Simulation summary

## AlCoFe (P3m1), (10-10) surface, top layer a half-occupied layer of FeAl, then CoAl and, on the other side, top layer a half-occupied layer of FeAl, then FeCo
DFT-r2SCAN results
average surface energy: 2.50 J/m^2
azimuthally averaged mean surface stress (tensile > 0): 2.1 N/m

## SrPdPt (Imma), (011) surface, ending in Pd over Sr and, on the other side, ending in Sr over PdPt2
DFT-r2SCAN results
average surface energy: 1.09 J/m^2
azimuthally averaged mean surface stress (tensile > 0): 2.6 N/m

## F<sub>5</sub>SVZn (P-1), (100) surface, top layer F, then S and, on the other side, top layer F, then F
DFT-r2SCAN results
average surface energy: 0.26 J/m^2
azimuthally averaged mean surface stress (tensile > 0): 0.1 N/m

## FeGa<sub>2</sub>Ir<sub>4</sub>Mg (P4/mmm), (101) surface, top layer 2 Ir, then 2 Ga and, on the other side, top layer MgFe, then 2 Ir
DFT-r2SCAN results
average surface energy: 2.53 J/m^2
azimuthally averaged mean surface stress (tensile > 0): 2.8 N/m

## C<sub>2</sub>LaNi (Amm2), (011) surface, top layer a half-occupied layer of La, then C and, on the other side, top layer a half-occupied layer of La, then Ni
DFT-r2SCAN results
average surface energy: 1.58 J/m^2
azimuthally averaged mean surface stress (tensile > 0): 0.3 N/m

## BiSbSe<sub>3</sub> (Pnma), (103) surface, top layer Se (out of BiSbSe), then Sb, Se, Bi, Se and Se and, on the other side, top layer Se, then Se, Se, BiSb (out of BiSbSe) and BiSbSe
r2SCAN+rVV10 results
average surface energy: 0.25 J/m^2
unoccupied surface-state position below the conduction band edge: 0.19 eV
azimuthally averaged mean surface stress (tensile > 0): 0.2 N/m

## pyrite-type Se<sub>2</sub>Zn, (110) surface, top layer Se2Zn (out of Zn2Se2), then Se and, on the other side, top layer Se, then Zn (out of Zn2Se2) and Se
DFT-r2SCAN results
average surface energy: 0.36 J/m^2
azimuthally averaged mean surface stress (tensile > 0): 0.6 N/m

## B<sub>2</sub>LaRu<sub>3</sub> (P6/mmm), (0001) surface, top layer LaB<sub>2</sub>, then 3 Ru and, on the other side, top layer 3 Ru, then LaB<sub>2</sub>
DFT-r2SCAN results
average surface energy: 2.19 J/m^2
azimuthally averaged mean surface stress (tensile > 0): -1.1 N/m